Crystal & Space group & Case & Theory & Remark & Result & experiment \\
\hline
Au$_3$RhSb$_2$ & P1 & - & r2SCAN+rVV10 & - & calculated density 13.10 g/cm3; E$_{hull}$ (compound itself excluded from the hull) 55 meV per atom; E$_{coh}$ 4.01 eV per atom; density of states at the Fermi level 0.20 per eV per atom & - \\
BaSb$_2$Te$_4$ & P2$_1$/c & (001) facet & r2SCAN & perhaps lowered by a distortion & γ$_{surf}$ 0.23 J m⁻² & - \\
bismuth oxide & R3 & - & DD-RSH-CAM with spin-orbit coupling & - & calculated band-gap energy 3.68 eV & Bi2O3 (tetragonal): band gap = 2.78 eV \\
BaCuF$_6$Fe & P2$_1$/c & - & r2SCAN+U & - & calculated density 4.89 g/cm3; E$_{hull}$ (compound itself excluded from the hull) 65 meV per atom; density of states at the Fermi level 0.20 per eV per atom & - \\
Be$_3$MgO$_4$ & Cc & - & r2SCAN & - & ΔE$_f$ -2.90 eV per atom & - \\
B$_2$CaO$_6$Pb & R$\bar{3}$ & - & GW (G0W0 from HSE06) & - & calculated band-gap energy 4.81 eV & - \\
O$_6$Rh$_2$W & P4$_2$/mnm & (110) facet & r2SCAN+rVV10 & - & γ$_{surf}$ 1.58 J m⁻² & - \\
Co$_2$Cu$_3$Y & P6/mmm & double counting: fixed, bands: pbesol, kelvin: 600 & PBEsol+DMFT at 600 K with a fixed double counting, paramagnetic & - & DMFT gap in the paramagnetic phase 0.0 eV; DFT+DMFT mass enhancement factor 2.20; DMFT electronic specific heat coefficient per formula unit 59.0 mJ/(mol K²); maximum persistent local magnetic moment along one axis in the paramagnetic state (DMFT) 0.71 Bohr magnetons; largest unscreened (instantaneous) local moment along one axis within DMFT 1.55 Bohr magnetons & - \\
Ca$_3$Sb$_4$Y$_2$ & Pna2$_1$ & - & r2SCAN & - & volume 30.1 Å³/atom & - \\
CoMnSe$_3$ & Pmn2$_1$ & - & r2SCAN+rVV10 & - & volume 18.6 Å³/atom & - \\
MnSi$_2$Ti & Pbam & non-spin-polarized & r2SCAN & - & ΔE$_f$ -0.53 eV per atom & - \\
Ba2SrGe2 & Pm & - & r2SCAN & - & ΔE$_f$ -0.66 eV per atom & - \\
AlAs$_4$GaMgSn & I$\bar{4}$ & - & r2SCAN+rVV10 & - & ΔE$_f$ -0.45 eV per atom & - \\
InRh$_2$V & Fm$\bar{3}$m & (110) facet & r2SCAN & - & workfunction 4.36 eV & - \\
Fe$_2$Rh & P$\bar{3}$m1 & j: 0.9, double counting: fixed, bands: r2scan, kelvin: 600 & r2SCAN+DMFT at 600 K with J = 0.9 eV and a fixed double counting, paramagnetic & - & DMFT gap in the paramagnetic phase 0.0 eV; maximum persistent local magnetic moment along one axis in the paramagnetic state (DMFT) 2.66 Bohr magnetons; largest unscreened (instantaneous) local moment along one axis within DMFT 2.86 Bohr magnetons & - \\
Mg2CoRh5B2 & P4/mbm & - & r2SCAN & - & net magnetization 0.32 μB per atom & - \\
Ca$_4$NiO$_5$ & R$\bar{3}$m & - & PET-OMat, harmonic, on a structure that the potential relaxed and DFT didn't & - & minimum optical mode frequency at Γ from a machine-learning force field (MLFF, imaginary modes negative) 98 1/cm; highest Γ-point phonon frequency without LO-TO splitting (machine-learning potential) 552 1/cm; phonon ω$_{min}$ over cell-doubling q (ML potential, < 0 if imaginary) 53 1/cm; most negative phonon frequency (MLIP, 0 if no imaginary modes) 0 1/cm; upper limit of the phonon spectrum predicted by an ML potential 552 1/cm; average phonon frequency from a machine-learning interatomic potential 283 1/cm & - \\
Al$_5$Fe$_2$Ga$_3$ & P2$_1$ & - & r2SCAN & the magnetic order is undecided & largest atom-resolved magnetic moment 0.82 Bohr magnetons; spontaneous magnetization 0.00 T; absolute value of the spin polarization at E$_F$ 0.00 %; energy change from FM to the most stable non-FM ordering -4 meV per magnetic atom & - \\
triclinic InNbRuS5 (indium niobium ruthenium sulfide) & P1 & - & r2SCAN+rVV10 & - & volume 19.8 Å³/atom & - \\
CrO$_6$Pt$_2$Ti & Pm & - & r2SCAN+U & - & net magnetization 0.00 μB per atom & - \\
Cd$_4$ClH$_8$K$_2$MnO$_{16}$ & P$\bar{1}$ & - & r2SCAN & - & shear modulus 12 GPa; elastic modulus 32 GPa & - \\
cupric oxide & P4$_2$/mmc & - & a test of r2SCAN+U's magnetic order (no splitting calculated) & not an altermagnet & HSE06-calculated average altermagnetic (AM) splitting of opposite-spin bands 0.000 eV & - \\
GeSe3 & Pmn21 & - & r2SCAN+rVV10 & - & volume 27.5 Å³/atom & - \\
LaNbSn$_2$ & Amm2 & - & r2SCAN & - & calculated density 7.12 g/cm3; E$_{hull}$ (compound itself excluded from the hull) 162 meV per atom; E$_{coh}$ 4.67 eV per atom; density of states at the Fermi level 0.65 per eV per atom & - \\